DFT results

Within r2SCAN+D3(BJ)-ATM+SOC, a (110) slab of Mo (No. 229) (4.5 Å slab) is found to have a near-Fermi-level density of states (DOS, window half-width ≈ 0.2 eV) of 0.974 states/eV per atom.
The (111) surface of LuGa3 (Pm-3m) (7.2 Å film) was studied in r2SCAN (remark: doubtful), where its near-Fermi-level density of states (DOS, window half-width ≈ 0.2 eV) equals 0.480 states/eV per atom.